At the r2SCAN meta-GGA level, CrW₃ (space group Pm3̄n, cubic) shows an E_form of 0.20 eV/atom.

At the r2SCAN meta-GGA level, InCu₄La (space group Cmmm, orthorhombic) shows an E_form of -0.22 eV/atom.

According to HSE06 hybrid DFT, Al₃PtRu₂ (space group P4/mmm, tetragonal) (remark: doubtful: it includes the strain energy of another functional's geometry) has an E_form of -1.04 eV/atom.

According to r2SCAN meta-GGA, GaInCaTe₂S₂ (space group P1, triclinic) has an E_form of -1.00 eV/atom.